Relaxed structures from a DFT study of Nb on Si's site at the C core of the Lomer edge dislocation in SiC (F-43m)

They can include metastable forms and reference structures, such as a clean host or a free molecule. Learned potentials proposed many of the starting structures, and made any amorphous part.

The defect in the dipole's cell (C280NbSi279, charge -1), relaxed in r2SCAN with forces of up to 0.18 eV/Å left:
560
Lattice="15.3561 -15.482 -1.5404 15.3562 15.482 1.5401 0 0 12.3218" pbc="T T T"
Si 15.319 -13.815 0.002
C 16.972 -12.722 0.001
C 13.921 -12.645 0.002
Si 15.756 -9.39 0.003
Si 18.833 -9.441 0.002
Si 12.74 -9.316 0.001
Si 9.728 -9.206 0.001
C 20.433 -8.356 0.001
C 14.278 -8.263 0.001
C 17.318 -8.302 0.002
C 8.186 -8.197 0
C 11.27 -8.208 0
Si 6.648 -5.162 0
Si 9.726 -5.161 0
Si 12.737 -5.07 0
Si 15.735 -4.988 0.001
Si 18.821 -4.951 0.001
Si 21.958 -4.898 0.005
Si 25.108 -4.894 0.001
C 8.187 -4.178 0
C 5.177 -4.059 0.001
C 11.197 -4.06 0
C 14.165 -3.907 0
C 17.216 -3.861 0
C 20.337 -3.795 0.001
C 26.746 -3.798 0.005
C 23.524 -3.714 0.008
Si 7.04 -1.039 0
Si 9.34 -1.039 0
Si 4.18 -0.676 0.001
Si 12.201 -0.677 0
Si 1.128 -0.581 0
Si 15.252 -0.584 0
Si 18.352 -0.52 0
Si 28.735 -0.512 0.001
Si 21.542 -0.376 0.003
Si 25.517 -0.378 0.039
C 15.069 -14.902 1.541
Si 14.079 -11.559 1.541
Si 17.128 -11.628 1.541
C 18.761 -10.561 1.541
C 15.668 -10.485 1.541
C 12.679 -10.372 1.541
Si 8.186 -7.183 1.541
Si 11.273 -7.185 1.541
Si 14.289 -7.193 1.541
Si 17.33 -7.188 1.541
Si 20.435 -7.205 1.542
Si 23.541 -7.21 1.54
C 6.639 -6.178 1.541
C 9.733 -6.177 1.541
C 12.777 -6.118 1.541
C 15.789 -6.082 1.541
C 18.869 -6.076 1.541
C 21.984 -6.046 1.543
Si 8.188 -3.174 1.541
Si 5.25 -3.016 1.541
Si 11.127 -3.015 1.54
Si 14.044 -2.82 1.541
Si 17.097 -2.757 1.54
Si 20.252 -2.668 1.541
Si 26.833 -2.669 1.545
Si 23.529 -2.546 1.541
C 6.772 -2.049 1.541
C 9.604 -2.05 1.541
C 3.93 -1.758 1.541
C 12.447 -1.759 1.54
C 15.468 -1.671 1.54
C 18.563 -1.614 1.54
C 28.526 -1.609 1.539
C 21.772 -1.485 1.541
Si 6.239 1.436 1.541
Si 10.143 1.434 1.54
Si 3.052 1.6 1.541
Si 13.327 1.598 1.54
Si 16.413 1.662 1.54
Si 19.43 1.758 1.541
Si 27.655 1.764 1.543
Si 22.248 2.083 1.544
C 8.187 2.408 1.54
C 4.782 2.655 1.541
C 11.595 2.655 1.539
C 14.761 2.758 1.54
C 17.812 2.83 1.54
C 20.698 3.047 1.542
C 26.386 3.049 1.541
C 23.541 3.32 1.542
Si 6.623 5.942 1.541
Si 9.751 5.941 1.54
Si 12.899 6.037 1.539
Si 15.978 6.084 1.54
Si 18.987 6.163 1.541
Si 22 6.272 1.54
C 8.187 7.106 1.54
C 11.297 7.127 1.539
C 14.414 7.177 1.539
C 17.451 7.219 1.54
C 20.459 7.272 1.54
Si 18.994 10.41 1.541
Si 12.909 10.525 1.541
Si 15.995 10.493 1.539
C 14.512 11.625 1.538
C 17.565 11.576 1.54
C 25.317 -1.488 1.559
Si 24.832 2.088 1.552
Si 15.319 -13.815 3.08
C 16.973 -12.722 3.081
C 13.922 -12.645 3.08
Si 15.756 -9.39 3.078
Si 18.833 -9.442 3.08
Si 12.74 -9.316 3.08
Si 9.728 -9.206 3.081
C 20.432 -8.358 3.08
C 14.278 -8.263 3.08
C 17.318 -8.302 3.079
C 8.186 -8.197 3.082
C 11.27 -8.208 3.081
Si 6.648 -5.162 3.081
Si 9.726 -5.161 3.081
Si 12.737 -5.07 3.081
Si 15.735 -4.988 3.081
Si 18.824 -4.952 3.081
Si 21.962 -4.893 3.08
Si 25.116 -4.891 3.08
C 8.187 -4.178 3.081
C 5.177 -4.059 3.081
C 11.197 -4.059 3.081
C 14.166 -3.907 3.081
C 17.217 -3.861 3.081
C 20.34 -3.795 3.081
C 26.747 -3.797 3.08
C 23.539 -3.701 3.08
Si 7.039 -1.039 3.081
Si 9.339 -1.039 3.08
Si 4.178 -0.676 3.081
Si 12.202 -0.677 3.08
Si 1.126 -0.581 3.081
Si 15.252 -0.584 3.08
Si 18.355 -0.52 3.081
Si 28.733 -0.516 3.08
Si 21.546 -0.374 3.081
Si 25.54 -0.37 3.082
C 5.898 0.377 3.081
C 10.48 0.376 3.08
C 2.8 0.517 3.081
C 13.578 0.515 3.08
C 16.665 0.577 3.08
C 19.759 0.674 3.08
C 27.331 0.679 3.081
C 22.723 1.064 3.081
C 24.362 1.064 3.081
Si 8.188 3.578 3.08
Si 4.911 3.762 3.081
Si 11.467 3.761 3.08
Si 14.605 3.85 3.08
Si 17.651 3.916 3.08
Si 20.602 4.098 3.081
Si 26.48 4.104 3.081
Si 23.54 4.288 3.081
C 6.596 4.78 3.081
C 9.777 4.78 3.08
C 12.969 4.921 3.079
C 16.064 4.993 3.08
C 19.05 5.108 3.081
C 22.01 5.268 3.081
C 25.072 5.269 3.081
Si 11.293 8.277 3.08
Si 14.403 8.288 3.08
Si 17.439 8.287 3.08
Si 20.457 8.293 3.081
C 9.74 9.44 3.081
C 12.862 9.404 3.08
C 15.94 9.402 3.08
C 18.952 9.363 3.081
Si 14.634 12.726 3.079
Si 17.69 12.662 3.081
C 16.266 13.814 3.08
C 15.072 -14.898 4.623
Si 17.134 -11.625 4.619
Si 14.093 -11.545 4.611
C 18.765 -10.56 4.621
C 15.677 -10.478 4.616
C 12.68 -10.373 4.62
Si 8.186 -7.183 4.622
Si 11.273 -7.185 4.621
Si 14.29 -7.193 4.621
Si 17.329 -7.189 4.62
Si 20.435 -7.206 4.619
Si 23.541 -7.21 4.619
C 6.639 -6.177 4.621
C 9.734 -6.177 4.621
C 12.778 -6.119 4.621
C 15.789 -6.083 4.621
C 18.868 -6.077 4.621
C 21.984 -6.046 4.618
Si 8.188 -3.174 4.621
Si 5.25 -3.016 4.621
Si 11.127 -3.015 4.621
Si 14.044 -2.82 4.621
Si 17.097 -2.757 4.621
Si 20.252 -2.668 4.62
Si 26.832 -2.67 4.615
Si 23.53 -2.545 4.62
C 6.772 -2.049 4.621
C 9.604 -2.05 4.621
C 3.929 -1.758 4.621
C 12.448 -1.759 4.621
C 15.468 -1.671 4.621
C 18.563 -1.614 4.621
C 28.525 -1.609 4.621
C 21.772 -1.485 4.62
C 25.315 -1.489 4.603
Si 6.239 1.436 4.621
Si 10.143 1.434 4.62
Si 3.052 1.6 4.621
Si 13.327 1.598 4.62
Si 16.413 1.662 4.62
Si 19.43 1.758 4.62
Si 27.655 1.764 4.619
Si 22.249 2.083 4.618
Si 24.833 2.087 4.611
C 8.187 2.408 4.62
C 4.782 2.655 4.622
C 11.596 2.655 4.62
C 14.762 2.758 4.62
C 17.813 2.83 4.62
C 20.698 3.047 4.62
C 26.387 3.05 4.62
C 23.542 3.32 4.62
Si 6.624 5.942 4.62
Si 9.752 5.94 4.62
Si 12.899 6.036 4.62
Si 15.978 6.083 4.62
Si 18.987 6.163 4.62
Si 22.001 6.272 4.623
C 8.187 7.105 4.62
C 11.298 7.126 4.62
C 14.415 7.176 4.62
C 17.451 7.219 4.62
C 20.46 7.272 4.622
Si 18.994 10.41 4.621
Si 12.907 10.527 4.62
Si 15.995 10.493 4.62
C 14.513 11.624 4.62
C 17.565 11.577 4.621
C 13.954 -12.618 6.148
Si 25.519 -0.379 6.124
C 24.352 1.059 6.146
Si 15.34 -13.805 6.157
C 16.985 -12.717 6.16
Si 15.757 -9.39 6.16
Si 18.834 -9.441 6.161
Si 12.74 -9.317 6.161
Si 9.729 -9.207 6.162
C 20.433 -8.356 6.161
C 14.279 -8.264 6.161
C 17.319 -8.302 6.161
C 8.186 -8.197 6.162
C 11.27 -8.209 6.162
Si 6.648 -5.161 6.161
Si 9.727 -5.161 6.161
Si 12.737 -5.07 6.161
Si 15.735 -4.988 6.161
Si 18.821 -4.952 6.161
Si 21.958 -4.898 6.156
Si 25.109 -4.896 6.158
C 8.187 -4.178 6.161
C 5.177 -4.059 6.161
C 11.197 -4.059 6.161
C 14.166 -3.907 6.161
C 17.216 -3.861 6.161
C 20.338 -3.795 6.161
C 26.747 -3.802 6.153
C 23.526 -3.715 6.152
Si 7.04 -1.039 6.161
Si 9.34 -1.039 6.161
Si 4.18 -0.676 6.161
Si 12.201 -0.677 6.161
Si 1.128 -0.58 6.161
Si 15.252 -0.584 6.161
Si 18.352 -0.52 6.161
Si 28.736 -0.512 6.159
Si 21.543 -0.375 6.159
C 5.899 0.377 6.162
C 10.479 0.376 6.16
C 2.802 0.518 6.162
C 13.578 0.515 6.16
C 16.664 0.577 6.161
C 19.757 0.674 6.161
C 27.335 0.685 6.166
C 22.718 1.065 6.16
Si 8.189 3.578 6.161
Si 4.913 3.763 6.161
Si 11.467 3.762 6.16
Si 14.604 3.85 6.16
Si 17.65 3.916 6.16
Si 20.6 4.1 6.158
Si 26.48 4.103 6.158
Si 23.546 4.283 6.161
C 6.598 4.781 6.161
C 9.778 4.78 6.16
C 12.969 4.921 6.16
C 16.064 4.993 6.16
C 19.049 5.109 6.16
C 22.014 5.262 6.165
C 25.073 5.268 6.162
Si 11.293 8.277 6.159
Si 14.403 8.288 6.16
Si 17.44 8.286 6.161
Si 20.457 8.294 6.162
C 9.74 9.44 6.158
C 12.863 9.403 6.158
C 15.941 9.401 6.161
C 18.952 9.363 6.161
Si 14.633 12.726 6.161
Si 17.689 12.662 6.161
C 16.266 13.814 6.162
C 25.251 -1.554 7.605
C 15.116 -14.889 7.702
Si 17.137 -11.624 7.702
Si 14.094 -11.546 7.701
C 18.767 -10.559 7.702
C 15.677 -10.479 7.702
C 12.68 -10.376 7.702
Si 8.186 -7.183 7.702
Si 11.273 -7.185 7.701
Si 14.29 -7.194 7.701
Si 17.329 -7.189 7.701
Si 20.434 -7.204 7.701
Si 23.539 -7.21 7.7
C 6.639 -6.177 7.702
C 9.734 -6.177 7.701
C 12.778 -6.119 7.701
C 15.789 -6.083 7.701
C 18.868 -6.076 7.701
C 21.983 -6.044 7.7
Si 8.189 -3.174 7.701
Si 5.251 -3.016 7.701
Si 11.127 -3.016 7.701
Si 14.043 -2.82 7.701
Si 17.095 -2.757 7.701
Si 20.246 -2.668 7.702
Si 26.83 -2.684 7.694
Si 23.503 -2.559 7.684
C 6.772 -2.049 7.701
C 9.605 -2.05 7.701
C 3.931 -1.758 7.702
C 12.447 -1.759 7.701
C 15.466 -1.671 7.701
C 18.559 -1.613 7.701
C 28.526 -1.596 7.705
C 21.766 -1.483 7.701
Si 6.244 1.437 7.701
Si 10.143 1.435 7.701
Si 3.062 1.602 7.701
Si 13.326 1.598 7.701
Si 16.41 1.663 7.701
Si 19.425 1.759 7.7
Si 27.712 1.809 7.681
Si 22.234 2.092 7.689
Si 24.842 2.067 7.668
C 8.188 2.408 7.701
C 4.787 2.656 7.702
C 11.595 2.655 7.7
C 14.76 2.758 7.7
C 17.81 2.831 7.701
C 26.39 3.043 7.701
C 20.69 3.053 7.696
C 23.552 3.304 7.707
Si 6.624 5.943 7.701
Si 9.751 5.941 7.7
Si 12.899 6.037 7.7
Si 15.978 6.084 7.7
Si 18.988 6.162 7.701
Si 22.001 6.272 7.703
C 8.187 7.106 7.7
C 11.297 7.127 7.7
C 14.415 7.177 7.7
C 17.451 7.218 7.701
C 20.46 7.272 7.702
Si 18.994 10.41 7.701
Si 12.909 10.523 7.698
Si 15.995 10.493 7.701
C 14.512 11.624 7.702
C 17.565 11.576 7.701
Si 15.34 -13.805 9.246
C 16.985 -12.717 9.243
Si 15.757 -9.39 9.244
Si 18.834 -9.441 9.243
Si 12.74 -9.317 9.242
Si 9.729 -9.207 9.241
C 20.433 -8.356 9.242
C 14.279 -8.264 9.242
C 17.319 -8.302 9.243
C 8.186 -8.197 9.241
C 11.27 -8.209 9.241
Si 6.648 -5.161 9.242
Si 9.726 -5.161 9.242
Si 12.737 -5.07 9.241
Si 15.734 -4.988 9.242
Si 18.821 -4.952 9.242
Si 21.957 -4.895 9.241
Si 25.105 -4.895 9.24
C 8.187 -4.178 9.242
C 5.177 -4.059 9.242
C 11.197 -4.059 9.241
C 14.165 -3.907 9.242
C 17.215 -3.861 9.241
C 20.336 -3.795 9.242
C 26.736 -3.798 9.239
C 23.529 -3.702 9.24
Si 7.043 -1.04 9.242
Si 9.341 -1.04 9.241
Si 4.189 -0.676 9.242
Si 12.201 -0.677 9.241
Si 1.154 -0.579 9.242
Si 15.248 -0.584 9.241
Si 18.345 -0.521 9.241
Si 28.804 -0.491 9.239
Si 21.509 -0.379 9.242
Nb 25.688 -0.36 9.247
C 5.905 0.377 9.242
C 10.479 0.376 9.241
C 2.817 0.52 9.242
C 13.576 0.515 9.241
C 16.659 0.577 9.241
C 19.745 0.674 9.242
C 27.511 0.803 9.24
C 24.218 0.999 9.244
C 22.656 1.093 9.242
Si 8.19 3.579 9.241
Si 4.915 3.764 9.242
Si 11.467 3.762 9.241
Si 14.604 3.85 9.241
Si 17.65 3.916 9.241
Si 20.6 4.098 9.242
Si 26.48 4.1 9.242
Si 23.546 4.281 9.242
C 6.598 4.782 9.242
C 9.777 4.78 9.241
C 12.968 4.921 9.24
C 16.063 4.994 9.241
C 19.049 5.108 9.242
C 22.015 5.261 9.242
C 25.074 5.266 9.242
Si 11.291 8.278 9.241
Si 14.402 8.289 9.24
Si 17.44 8.286 9.241
Si 20.456 8.294 9.242
C 9.737 9.441 9.24
C 12.861 9.405 9.24
C 15.94 9.401 9.241
C 18.952 9.363 9.242
Si 14.633 12.727 9.241
Si 17.691 12.661 9.241
C 16.268 13.816 9.243
C 13.953 -12.62 9.255
C 15.072 -14.899 10.781
Si 17.134 -11.625 10.785
Si 14.093 -11.546 10.792
C 18.765 -10.559 10.783
C 15.676 -10.479 10.787
C 12.68 -10.373 10.783
Si 8.186 -7.183 10.782
Si 11.273 -7.185 10.782
Si 14.29 -7.193 10.782
Si 17.329 -7.189 10.783
Si 20.434 -7.204 10.782
Si 23.539 -7.209 10.782
C 6.639 -6.177 10.782
C 9.733 -6.177 10.782
C 12.778 -6.119 10.782
C 15.789 -6.083 10.782
C 18.868 -6.076 10.782
C 21.983 -6.044 10.783
Si 8.188 -3.174 10.782
Si 5.251 -3.016 10.782
Si 11.127 -3.016 10.782
Si 14.043 -2.82 10.782
Si 17.095 -2.757 10.782
Si 20.245 -2.668 10.782
Si 26.829 -2.686 10.784
Si 23.5 -2.56 10.797
C 9.605 -2.05 10.782
C 6.772 -2.049 10.782
C 3.931 -1.758 10.782
C 12.447 -1.759 10.782
C 15.466 -1.671 10.781
C 18.559 -1.613 10.782
C 28.524 -1.596 10.774
C 21.765 -1.483 10.784
Si 6.244 1.437 10.782
Si 10.143 1.435 10.781
Si 3.062 1.602 10.783
Si 13.326 1.598 10.781
Si 16.41 1.663 10.782
Si 19.424 1.759 10.783
Si 27.71 1.808 10.801
Si 22.233 2.093 10.794
Si 24.839 2.069 10.817
C 8.187 2.408 10.782
C 4.787 2.656 10.783
C 11.595 2.655 10.781
C 14.76 2.758 10.781
C 17.809 2.831 10.781
C 26.389 3.042 10.782
C 20.689 3.053 10.787
C 23.55 3.306 10.778
Si 6.624 5.943 10.782
Si 9.751 5.941 10.781
Si 12.898 6.037 10.781
Si 15.978 6.084 10.781
Si 18.988 6.162 10.782
Si 22.001 6.272 10.781
C 8.187 7.107 10.781
C 11.296 7.127 10.781
C 14.414 7.178 10.781
C 17.451 7.218 10.782
C 20.46 7.272 10.781
Si 18.994 10.41 10.782
Si 12.904 10.524 10.78
Si 15.994 10.493 10.781
C 14.51 11.624 10.781
C 17.565 11.577 10.782
C 25.24 -1.552 10.88
C 5.899 0.377 12.322
C 10.479 0.376 12.321
C 2.802 0.517 12.322
C 13.577 0.515 12.321
C 16.663 0.577 12.321
C 19.756 0.674 12.322
C 27.334 0.684 12.317
C 22.717 1.065 12.324
C 24.35 1.06 12.339
Si 8.189 3.578 12.322
Si 4.913 3.763 12.323
Si 11.467 3.762 12.321
Si 14.604 3.85 12.322
Si 17.65 3.916 12.322
Si 20.599 4.1 12.326
Si 26.48 4.103 12.325
Si 23.545 4.283 12.324
C 6.597 4.781 12.322
C 9.777 4.78 12.321
C 12.968 4.921 12.321
C 16.063 4.994 12.321
C 19.048 5.109 12.324
C 22.013 5.263 12.319
C 25.073 5.268 12.321
Si 11.291 8.278 12.321
Si 14.402 8.289 12.321
Si 17.439 8.286 12.322
Si 20.456 8.294 12.322
C 9.737 9.442 12.322
C 12.86 9.406 12.321
C 15.94 9.401 12.321
C 18.952 9.363 12.322
Si 14.633 12.727 12.319
Si 17.69 12.661 12.322
C 16.268 13.816 12.321
